Calculations on W4Se2STe5 in Cm with PET-OMat-S (machine-learned potential) (remark: doubtful: it includes the strain energy of another functional's geometry) yield an alloy formation enthalpy from the Cm parent compounds W4Se3Te5 and W4S3Te5 of 1.184 meV per atom.
With r2SCAN+rVV10, we obtain for neutral magnesium on the phosphorus site (6-fold site) in MgMn6P4 in P-6m2 (33-atom supercell, elemental reference states) a defect formation enthalpy ΔH_f of 3.42 eV.
With DFT (PBEsol), we obtain for a neutral Mg-on-Zr antisite in MgZrPdAg in F-43m (32-atom cell, from the pure elements) a defect formation enthalpy ΔH_f of 0.02 eV.
With PET-OMAD-S (machine-learned potential), we obtain for Ta3Te2 in I4/mmm (remark: doubtful: it includes the strain energy of another functional's geometry) a heat of formation of -0.28 eV per atom.
With DFT (PBEsol), we obtain for a neutral nickel vacancy defect in LaScNiS3 in P21/m (supercell of 24 atoms) a calculated highest occupied to lowest unoccupied eigenvalue gap of 0.000 eV.
With vdW-DF3-opt1, we obtain for Mg3ZnGa4(100) surface in Immm (7.5 Å thick layer) (remark: doubtful) a mean density of states in a window of roughly ±0.2 eV centred on E_F of 0.367 states/eV per atom.
With r2SCAN meta-GGA, we obtain for CoPt3Ni2(010) surface in Cmmm (5.7 Å thick layer) an E_vac − E_F of 5.18 eV.
With DFT-LDA, we obtain for La substituting for Ta in TaMoN in P4/nmm (25% La) a mean density of states in a window of roughly ±0.4 eV centred on E_F of 0.369 states/eV per atom.
Calculations on arsenic incorporated on the sulfur sublattice (site 7 of 10) in Ta3S5 in P1 (on 1 of 20 sublattice sites) with SOGGA yield an energy of substitution of 2.14 eV.
With rev-vdW-DF2, we obtain for neutral selenium on the sulfur site (site 2 of 2) in Hf4S2Se5Te in P3m1 (supercell of 48 atoms) a mean density of states in a window of roughly ±0.4 eV centred on E_F of 0.155 states/eV per atom.
Calculations on Ba8Sb4OH2 in I4/mmm with optB86b-vdW yield a calculated largest eigenvalue gap in the neighborhood of the Fermi level of 0.648 eV and a calculated highest occupied to lowest unoccupied eigenvalue gap of 0.648 eV.
With HSE06 hybrid DFT, we obtain for Mn4Ir2Rh4Pt2AlGa3 in Fmm2 (remark: doubtful: it includes the strain energy of another functional's geometry) an alloy formation enthalpy from the P-4m2 parent compounds Mn2IrRh2PtAl2 and Mn2IrRh2PtGa2 of -0.578 meV per atom.
Calculations on ScIn2N3(11-20) surface in P3m1 (7.0 Å thick layer) with AM05 yield an electron affinity (EA) of 3.39 eV.
Calculations on neutral hydrogen at an interstitial site in YScTa2O8 in P2 (supercell of 24 atoms) with DFT (PBEsol) yield a net spin magnetic moment per cell of 1 μB and a largest on-site spin moment of 0.139 μB.
Calculations on I substituting for Te in V2Te in P4/nmm (1 in 8) with PET-OMat-S (machine-learned potential) (remark: doubtful: it includes the strain energy of another functional's geometry) yield an energy of substitution of 0.77 eV.
With SevenNet-0+D3(BJ) (machine-learned potential), we obtain for sulfur incorporated on the oxygen sublattice (next to 2 Ge and 1 Si) in GeSiO4 in Cmmm (on 1 of 32 sublattice sites) (remark: doubtful) an energy of substitution of 5.87 eV.
With r2SCAN meta-GGA, we obtain for the (110) surface of Ca4AuSnN2 in Amm2 (5.7 Å film) a mean nearest-neighbor separation of 2.363 Å, a slab thickness d between the centres of the outermost atoms of 6.270 Å and a closest atom–atom distance of 2.125 Å.
With PBE0-1/3, we obtain for AgHg2GaSe2S2 in Fmm2 a calculated energy gap of 2.03 eV.
Calculations on arsenic incorporated on the sulfur sublattice (next to 2 In, 3 Na and 1 Tl) in Na2TlInS4 in P2/m (on 1 of 16 sublattice sites) with DFT (PBEsol) yield an energy of substitution of 2.35 eV.
Calculations on RbPS3(110) surface in Immm (10.7 Å thick layer) with SevenNet-l3i5+D3(BJ) (machine-learned potential) yield a surface energy of 0.16 J m-2.
With N12, we obtain for the (001) surface of CdSe in P42/mnm (4.3 Å film) an electron affinity (EA) of 3.34 eV. In experiments on CdSe (P63mc), the electron affinity is 4.95 eV (approximate value).
With MEAM (force field), we obtain for Pd2Cu7 in P-31m an average volume per atom of 12.2 Å³ per atom.
With HSE06 hybrid DFT, we obtain for SnPO3F in P21/c (remark: doubtful: it includes the strain energy of another functional's geometry) a heat of formation of -2.14 eV per atom.
Calculations on SrMg3C8 in Cm with PET-OMat-S (machine-learned potential) yield a heat of formation of 0.32 eV per atom.